Calculations on V_O near the a-HfO2/a-InGaZn4O7 interface (a-InGaZn4O7 side, 2.7 Å from interface 1, local coordination 1 Ga + 3 Zn) with HISS (remark: one site in one model; shallow levels aren't counted; includes a wider rearrangement of the stack; a lower structure may be missing) yield an only stable charge state within the gap of amorphous InGaZn4O7 of 2 e.